DFT-PBEsol run on ZrSi5N8 [R-3m] finished: elastic constant C13 = 120.1 GPa, elastic constant C33 = 497.7 GPa, elastic constant C44 = 171.1 GPa, Poisson's ratio (Hill) = 0.216, longitudinal wave speed c_L in a polycrystal = 10.66 km/s, speed of sound (shear waves, polycrystal) = 6.416 km/s